DFT results

B11 TiAg, -1.5% uniaxial strain along [100] / PET-MAD-S 1.6 (machine-learned potential) / lowest zone-center optical phonon frequency (negative if imaginary) 92.35 1/cm
AlB2-type ScB₂ / CHGNet 0.3.0 (machine-learned potential) / lowest zone-center optical phonon frequency (negative if imaginary) 280.2 1/cm
C1 Ca1 N2 (R3̄m) / GGA-PBE / lowest zone-center optical phonon frequency (negative if imaginary) 236.5 1/cm / mean electronic dielectric constant ε_∞ 3.346 / orientationally averaged refractive index in the long-wavelength limit 1.829 / optical birefringence (extraordinary minus ordinary) 0.501
Cl4 Li1 Na3 (P4̄3m) / MACE-MPA-0 (machine-learned potential) / lowest zone-center optical phonon frequency (negative if imaginary) 68.79 1/cm
hexagonal close-packed Ru / GFN1-xTB (tight binding) / lowest zone-center optical phonon frequency (negative if imaginary) 157.4 1/cm
Hf1 S8 Sn3 (R3̄m) / PET-OMat-S (machine-learned potential) / lowest zone-center optical phonon frequency (negative if imaginary) 37.40 1/cm
zinc-blende SiC, +1.5% biaxial strain in the (001) plane, other dimensions held / EDIP (force field) / lowest zone-center optical phonon frequency (negative if imaginary) 1076 1/cm
O1 P2 Si2 (Cmc2₁) / SevenNet-l3i5 (machine-learned potential) / lowest zone-center optical phonon frequency (negative if imaginary) 113.7 1/cm
Al4 Cu2 Ni1 Pt1 (Pmmm) / PET-OMat-S (machine-learned potential) / lowest zone-center optical phonon frequency (negative if imaginary) 83.18 1/cm
Se1 Te1 Zn2 (R3m), -3% biaxial strain in the (0001) plane / GGA-PBE / lowest zone-center optical phonon frequency (negative if imaginary) 46.84 1/cm
Cu1 La1 O4 Y1 (Aem2) / MACE-MPA-0 (machine-learned potential) / lowest zone-center optical phonon frequency (negative if imaginary) -134.2 1/cm
Al1 Cu2 Ga1 O4 (P3̄m1) / SevenNet-l3i5 (machine-learned potential) / lowest zone-center optical phonon frequency (negative if imaginary) 61.00 1/cm
hexagonal Rb₃Sb (P6₃/mmc), -1.5% uniaxial strain along [1-100] / revPBE+D3 / lowest zone-center optical phonon frequency (negative if imaginary) 31.53 1/cm
Bi1 Li1 (P4/mmm), at 2 GPa / GGA-PBEsol / lowest zone-center optical phonon frequency (negative if imaginary) 211.6 1/cm
δ′-LiAl₃ / CHGNet 0.3.0 (machine-learned potential) / lowest zone-center optical phonon frequency (negative if imaginary) 149.1 1/cm
Mg1 Se2 Zn1 (R3̄m) / PET-MAD-S 1.6 (machine-learned potential) / lowest zone-center optical phonon frequency (negative if imaginary) 64.37 1/cm
Li7 S6 Ta1 (R3) / MACE-MPA-0 (machine-learned potential) / lowest zone-center optical phonon frequency (negative if imaginary) 93.82 1/cm
Bi1 F1 Sn1 (P6̄m2) / WC / lowest zone-center optical phonon frequency (negative if imaginary) -77.48 1/cm
fluorite-type SnO₂, on the lattice of ZrO2 / MACE-MPA-0 (machine-learned potential) / lowest zone-center optical phonon frequency (negative if imaginary) 274.9 1/cm
rutile-type NiF₂ / PBE+U / lowest zone-center optical phonon frequency (negative if imaginary) -61.67 1/cm
RuIrCo2 (P4/mmm), on the lattice of TaIrCo2 / GGA-PBEsol / lowest zone-center optical phonon frequency (negative if imaginary) 132.6 1/cm
Ag1 I2 K1 (P3̄m1) / PBE+D4 / lowest zone-center optical phonon frequency (negative if imaginary) 51.27 1/cm
PtLi4 (Im-3m) / PET-OMat-S (machine-learned potential) / lowest zone-center optical phonon frequency (negative if imaginary) -182.8 1/cm
Pt3As2Se2 (I213) / MACE-MPA-0 (machine-learned potential) / lowest zone-center optical phonon frequency (negative if imaginary) -26.46 1/cm